{"compound": "Hf₂Ti₂CN", "space_group": "P2", "system": "(2,2) superlattice", "method": "PBEsol", "average bond length from Ti to its 3 closest atoms [Å]": 2.107, "average bond length from Hf to its 3 closest atoms [Å]": 2.221}